First-principles data

Task: estimate the HSE06+D3(BJ) result for ZrW3S6Te2 (space group Imm2).
Answer: average volume per atom 19 Å³ per atom